Calculated properties

tetragonal ordered Hf0.5Ti0.5Ga2Al3 in I-42m / PET-MAD-S 1.6 (machine-learned potential) / volume 17 Å³/atom